Q: What does DFT-HSE06 give for CaAg6Sb2 [P4/mmm]?
A: The ΔEf is -0.19 eV per atom.

Task: estimate the DFT-PBEsol result for chalcopyrite copper aluminium disulphide [I-42d] (under +2.25% shear between [100] and [001]).
Answer: computed band gap 1.69 eV
In the lab, unstrained CuAlS2 (chalcopyrite, I-42d) shows a band gap of 3.5 eV.